Computed values

4H-silicon carbide, Cl_C-F_i associate, 4H polytype, charge -1, spin 1/2, on the hexagonal site of C, about C1 symmetry, nucleus: Si with 4 C at 1.85 to 1.88 Å, 2.65 Å from the atom with the most spin
functional: HSE06
remark: the isotropic part lacks core polarization
isotropic HFCC of ²⁹Si: -43.7 MHz
anisotropic ²⁹Si hyperfine constant b (A∥ = a + 2b): -1.29 MHz